- a-Al2O3/a-InGaZnO4 stack, Al atom (bonded to 4 O at 1.70 to 1.84 Å; 3.0 Å from the defect's centre; 1.9 Å into the amorphous Al2O3 from the interface) at an O vacancy with added S (charge +2; 0.7 Å into the amorphous InGaZnO4 from the interface) in a stack: HSE06 (remark: one small model of the interface; includes a wider rearrangement of the stack; atoms move off their sites) intrinsic-atomic-orbital (IAO) charge of Al (ground state) 1.34 e
- a-Al2O3/β-Ga2O3(-201), Al atom (bonded to 4 O at 1.80 to 1.87 Å; 1.9 Å from the defect's centre; 2.6 Å into the amorphous Al2O3 from the interface) at an O vacancy (charge 0; 1.0 Å into the amorphous Al2O3 from the interface) in a stack: HSE06 (remark: one small model of the interface; the glass has partly ordered) intrinsic-atomic-orbital (IAO) charge of Al (ground state) 1.15 e